Calculated properties

formula & functional & remark & log10(k$_f$/s⁻¹) at 200 °C & log10(k$_f$/s⁻¹) at 300 °C & log10(k$_f$/s⁻¹) at 400 °C & log10 of the reverse rate constant in s⁻¹ at 300 °C, per site at unit coverages \\
\hline
CH$_3$N(CH$_2$)CH$_2$O* → CH$_3$N(CH$_2$)CHO* + H* on Cu(111) & harmonic transition-state theory on RPBE//rev-vdW-DF2 & - & 9.4 & 10.2 & 10.7 & 5.3 \\
the reaction CH2C(O)NC* → CHC(O)NC* + H* on Ru(10-15) & harmonic transition-state theory on rev-vdW-DF2 & this method missed its lab check on barriers & 6.2 & 7.3 & 8.1 & 7.5 \\